Calculated properties

r2SCAN+rVV10 run on hydroxylated anatase TiO2(001), OH_t density = 4.7 nm⁻² (t = terminal), reaction O-H* + InMe3 → O-InMe2* + CH4 (first ligand exchange), surface cell area 1.28 nm² (remark: other bonds change too) finished: zero-point energy correction to the reaction energy from the separated reactants to the separated products = 0.04 eV
r2SCAN+rVV10 run on clean Ge(100)-p(2×2) surface with buckled dimers, etch step XeF2(g) → 2 F (each on 1 Ge) + Xe (near the surface, with no covalent bond to it) (XeF2 breaking its Xe-F bond), 1.28 nm² supercell finished: ZPE correction to ΔE_rxn (product relative to separated reactants) = 0.02 eV
r2SCAN+rVV10 run on bare GaN(10-10), etch step HBr(g) → Br (on 1 Ga) + H (on 1 N) (HBr splitting its H-Br bond, starting over Ga and N), 0.99 nm² cell finished: ZPE correction to ΔE_rxn (product relative to separated reactants) = 0.17 eV
r2SCAN+rVV10 run on Si(001)-(2×1):H at an in-plane strain of −3.0%, reaction BH3(g) + H* → BH2* + H2(g) (exchange with a surface group; the two bonds swap partners) at a surface Si atom, surface cell area 2.22 nm² (remark: other bonds change too) finished: zero-point energy correction to the reaction energy from the separated reactants to the separated products = -0.09 eV